First-principles data

According to DFT-HSE06, TiGeSiO6 (space group Cc, monoclinic) has a calculated electronic band gap of 6.22 eV.